Calculated properties

a-SiO<sub>2</sub> slab with 4.1 surface OH per nm², reaction O-H* + Ru(acac)2(CO)2 → O-Ru(acac)(CO)2* + Hacac (Ru(acac)2(CO)2 = bis(acetylacetonato)dicarbonylruthenium), cell footprint 1.45 nm², gas pressure set to 10 Pa | transition-state theory on ωB97M-V//r2SCAN+rVV10 (remark: not checked against measurements; one patch of a glass that a learned potential made; the slab has a lower form) | Arrhenius activation energy of desorption of the gaseous product (250 °C) 1.93 eV | log10 of the rate constant of desorption of the gaseous product in s⁻¹ (250 °C) 0.3